* one zirconium atom on a suspended hexagonal BN single layer with one boron monovacancy, at the first-order saddle point of the penetration path: r²SCAN+rVV10 deformation energy of the sheet 1.74 eV
* Ir single atom + V_S(top) in free-standing 1H-WS2 monolayer, at the first-order saddle point of the penetration path: r²SCAN+rVV10 deformation energy of the sheet 8.04 eV
* one Cr atom on free-standing monolayer 1H-WS2 with a vacancy of one W and three of its S neighbours (cut from the upper face), at the transition state for passing through: r²SCAN+rVV10 deformation energy of the sheet 1.46 eV
* isolated Li atom on substrate-free 1H-MoS2 single layer with a through-thickness S divacancy, one S atom missing from each face at the same lateral site, at the first-order saddle point of the penetration path: r²SCAN+rVV10 (remark: the path crosses beside the opening) deformation energy of the sheet 2.23 eV
* one Rh atom on free-standing pristine monolayer 1H-MoTe2, at the transition state for passing through: r²SCAN+rVV10 deformation energy of the sheet 2.76 eV
* one Co atom on free-standing monolayer h-BN with a 21.8° tilt boundary of pentagons and heptagons, with B-B bonds, at the transition state for passing through: r²SCAN+rVV10 deformation energy of the sheet 4.48 eV
* isolated Fe atom on free-standing monolayer octahedral (1T) PtSe2 with one Pt site vacant, at the first-order saddle point of the penetration path: r²SCAN+rVV10 deformation energy of the sheet 1.60 eV
* Mo single atom + V_S(top) in free-standing 1H-NbS2 monolayer, at the first-order saddle point of the penetration path: rev-vdW-DF2 deformation energy of the sheet 3.71 eV
* Mg single atom on pristine 1T-phase PtSe2 monolayer, free-standing, at the first-order saddle point of the penetration path: r²SCAN+rVV10 deformation energy of the sheet 4.49 eV
* single Al atom on unsupported graphene with a six-carbon hole (one ring) functionalized with F, one per rim atom on all 6 rim atoms, at the first-order saddle point of the penetration path: r²SCAN+rVV10 deformation energy of the sheet 2.10 eV
* Ti single atom on pristine 1T-phase HfS2 monolayer, free-standing, at the first-order saddle point of the penetration path: r²SCAN+rVV10 deformation energy of the sheet 4.14 eV
* one K atom on free-standing monolayer 1T-ZrS2 with two S vacancies, one in each face and as close as they can be, at the transition state for passing through: r²SCAN+rVV10 deformation energy of the sheet 2.02 eV
* 1T-PtSe2 monolayer, free-standing, with one top-side Se point vacancy and one Zn atom, at the first-order saddle point of the penetration path: r²SCAN+rVV10 deformation energy of the sheet 4.57 eV
* one W atom on free-standing graphene with a divacancy whose 4 rim atoms each carry one H, at the transition state for passing through: r²SCAN+rVV10 deformation energy of the sheet 1.54 eV
* one Mo atom on free-standing pristine monolayer 1H-MoS2, at the transition state for passing through: r²SCAN+rVV10 (remark: the saddle is unconfirmed) deformation energy of the sheet 6.88 eV
* one Fe atom on free-standing pristine monolayer 1H-WS2, at the transition state for passing through: r²SCAN+rVV10 deformation energy of the sheet 4.06 eV
* Y adatom on a free-standing 1T-TiS2 monolayer with a nearest-neighbour S divacancy across the layer, one vacancy in the top and one in the bottom face, at the first-order saddle point of the penetration path: r²SCAN+rVV10 deformation energy of the sheet 3.11 eV
* Ag adatom on a free-standing 1T-SnS2 monolayer with a nearest-neighbour S divacancy across the layer, one vacancy in the top and one in the bottom face, at the first-order saddle point of the penetration path: r²SCAN+rVV10 deformation energy of the sheet 1.87 eV
* free-standing monolayer h-BN with a Stone-Wales defect and one adsorbed Fe atom, at the first-order saddle point of the penetration path: r²SCAN+rVV10 (remark: the atom heals the defect) deformation energy of the sheet 1.25 eV
* Fe single atom + V_Te(top) in free-standing 1H-MoTe2 monolayer, at the first-order saddle point of the penetration path: r²SCAN+rVV10 deformation energy of the sheet 0.97 eV
* single He atom on a pristine freestanding 1H-TaS2 monolayer, at the TS for diffusion through the layer: rev-vdW-DF2 deformation energy of the sheet 0.73 eV, net spin moment 0.00 μB
* one Pd atom on suspended single-layer 1H-MoSe2 containing one Mo vacancy, at the first-order saddle point of the penetration path: r²SCAN+rVV10 deformation energy of the sheet 0.27 eV
* Rh single atom on pristine 1T-phase TiS2 monolayer, free-standing, at the first-order saddle point of the penetration path: r²SCAN+rVV10 deformation energy of the sheet 2.75 eV
* Ir single atom on pristine 1T-phase HfSe2 monolayer, free-standing, at the first-order saddle point of the penetration path: r²SCAN+rVV10 deformation energy of the sheet 2.89 eV
* one Sn atom on free-standing pristine monolayer 1H-NbS2, at the transition state for passing through: rev-vdW-DF2 deformation energy of the sheet 5.47 eV
* one Ni atom on free-standing monolayer 1T-SnS2 with two S vacancies, one in each face and as close as they can be, at the transition state for passing through: r²SCAN+rVV10 deformation energy of the sheet 0.82 eV
* Y/1H-WS2 free-standing monolayer with two adjacent top-face S monovacancies (one Y atom), at the first-order saddle point of the penetration path: r²SCAN+rVV10 deformation energy of the sheet 7.53 eV
* one Mo atom on free-standing pristine monolayer 1T-ZrS2, at the transition state for passing through: r²SCAN+rVV10 deformation energy of the sheet 4.11 eV
* single K atom on freestanding pristine monolayer 1H-NbS2, at the first-order saddle point of the penetration path: rev-vdW-DF2 deformation energy of the sheet 5.85 eV
* one K atom on free-standing pristine monolayer InSe, at the transition state for passing through: r²SCAN+rVV10 deformation energy of the sheet 2.81 eV
* single Bi atom on freestanding h-BN monolayer with a 21.8° tilt grain boundary of pentagon-heptagon (5-7) pairs containing N-N bonds, at the first-order saddle point of the penetration path: r²SCAN+rVV10 deformation energy of the sheet 10.18 eV
* Ti/1H-MoS2 free-standing monolayer with two adjacent top-face S monovacancies (one Ti atom), at the first-order saddle point of the penetration path: r²SCAN+rVV10 deformation energy of the sheet 5.05 eV